δ-Pd2Al3 (space group P-3m1), Nb substituting for Pd, 1 in 18 / PBEsol / density of states within about 0.4 eV of the Fermi level 0.327 states/eV per atom
Zr8In2C3N3 (space group P-3m1), neutral Zr-on-In antisite, 48-atom cell / HISS / density of states within about 0.4 eV of the Fermi level 0.253 states/eV per atom
ZrWMo2S8 (space group P-6m2), neutral S vacancy defect (site 4 of 4), periodic cell with 36 atoms / HISS+SOC / density of states within about 0.4 eV of the Fermi level 0.124 states/eV per atom
Au3Cu (space group Pm-3m), Hg dopant on an Au site, Hg doping level: 16.7% / MS1 / density of states within about 0.4 eV of the Fermi level 0.283 states/eV per atom
Zr5Te6 (space group P-3m1), Bi dopant on a Zr site (site 2 of 4), on 1 of 15 sublattice sites / WC / density of states within about 0.4 eV of the Fermi level 0.624 states/eV per atom
orthorhombic Co2Si / r²SCAN / density of states within about 0.4 eV of the Fermi level 0.672 states/eV per atom / spin polarisation near the Fermi level -29.86 % / largest spin moment on one atom 1.009 μB
Hf3C2Si (space group P63/mmc), Nb substituting for Hf (3-fold site), 1 in 18 / PBEsol / density of states within about 0.4 eV of the Fermi level 0.271 states/eV per atom
CaYRh2 (space group P4/mmm), neutral Ca vacancy, 32-atom cell / HISS / density of states within about 0.4 eV of the Fermi level 0.315 states/eV per atom
CaCuO2 (space group P4/mmm), Mo substituting for Cu, 1 in 8 / LDA / density of states within about 0.4 eV of the Fermi level 0.274 states/eV per atom
LaAg6Al6 (space group C2/m), neutral Ag vacancy defect (site 2 of 3), periodic cell with 26 atoms / HSE06 / density of states within about 0.4 eV of the Fermi level 0.280 states/eV per atom
LiNiH3 (space group Pm-3m), O dopant on a H site, on 1 of 24 sublattice sites / LDA / density of states within about 0.4 eV of the Fermi level 0.160 states/eV per atom
ScTiNi4Al2 (space group P4/mmm), Zr dopant on a Ti site, on 1 of 4 sublattice sites / r²SCAN / density of states within about 0.4 eV of the Fermi level 0.645 states/eV per atom
La3Pt2Zn4 (space group C2/m), neutral Zn vacancy defect (next to 1 Pt and 2 Zn), periodic cell with 27 atoms / PBEsol / density of states within about 0.4 eV of the Fermi level 0.711 states/eV per atom
Ta2RuCo5 (space group Cmmm) / HSE12s / density of states within about 0.4 eV of the Fermi level 0.241 states/eV per atom
Zr6AuSn (space group Pm-3), neutral Sn-on-Au antisite, 32-atom cell / r²SCAN / density of states within about 0.4 eV of the Fermi level 0.875 states/eV per atom
Ge3Sb2SeTe5 (space group Cm), neutral Ge vacancy defect (site 1 of 3), periodic cell with 33 atoms / vdW-DF-cx / density of states within about 0.4 eV of the Fermi level 0.290 states/eV per atom
CaPtSi (space group P213), Sn substituting for Si, 1 in 16 / r²SCAN / density of states within about 0.4 eV of the Fermi level 0.281 states/eV per atom
MoMnNi14 (space group P4/mmm), neutral Mn-on-Ni antisite defect (site 2 of 5), periodic cell with 32 atoms / r²SCAN / density of states within about 0.4 eV of the Fermi level 0.933 states/eV per atom / spin polarisation near the Fermi level -44.56 % / net spin moment of the cell 26.11 μB / largest spin moment on one atom 3.762 μB
SrCu3 (space group C2/m), neutral Cu vacancy defect (site 4 of 4), periodic cell with 36 atoms / BEEF-vdW / density of states within about 0.4 eV of the Fermi level 0.449 states/eV per atom
Cu3AsS4 (space group I-42m), Br dopant on a S site, on 1 of 16 sublattice sites / PBEsol / density of states within about 0.4 eV of the Fermi level 0.367 states/eV per atom
Ba2Mg4Sn3Bi (space group P-4m2), neutral Bi-on-Ba antisite, 30-atom cell / PBEsol (remark: doubtful) / density of states within about 0.4 eV of the Fermi level 0.264 states/eV per atom
Ta3W2Mo2P7 (space group P3m1) / HISS / density of states within about 0.4 eV of the Fermi level 0.268 states/eV per atom
TiMo3Se8 (space group Pmm2), neutral Se vacancy defect (site 3 of 4), periodic cell with 48 atoms / HSE06 / density of states within about 0.4 eV of the Fermi level 0.226 states/eV per atom
W3Si5C8 (space group Pm), Sn dopant on a C site (site 6 of 8), on 1 of 16 sublattice sites / PBEsol / density of states within about 0.4 eV of the Fermi level 0.347 states/eV per atom
W2MoSiC4 (space group P3m1) / PBEsol / density of states within about 0.4 eV of the Fermi level 0.498 states/eV per atom
HfSi2 (space group C2/c), Be substituting for Si (next to 4 Hf and 4 Si), 1 in 20 / SG4 / density of states within about 0.4 eV of the Fermi level 0.206 states/eV per atom
γ-TiAl, Cr dopant on an Al site, on 1 of 16 sublattice sites / BEEF-vdW / density of states within about 0.4 eV of the Fermi level 0.902 states/eV per atom
C11b Cr2Al / HSE06 / density of states within about 0.4 eV of the Fermi level 0.464 states/eV per atom
Ta8CaPd7 (space group Cm), middle pair / r²SCAN (remark: doubtful: the average over energy may be far from the value at the Fermi level itself, and can even change the other way) / density of states within about 0.4 eV of the Fermi level 0.708 states/eV per atom
Sr2Ti2AsSbOF2 (space group I4mm), N dopant on an O site, on 1 of 4 sublattice sites / HSE06 (remark: doubtful: the cell isn't fully relaxed) / density of states within about 0.4 eV of the Fermi level 0.241 states/eV per atom
6H-BaRuO3 (space group P63/mmc), La substituting for Ba (site 1 of 2), 1 in 6 / LDA / density of states within about 0.4 eV of the Fermi level 0.643 states/eV per atom
Hf2TiRh2NiAl3 (space group Amm2), Ge dopant on an Al site (10-fold site), on 1 of 9 sublattice sites / HSE06 / density of states within about 0.4 eV of the Fermi level 0.242 states/eV per atom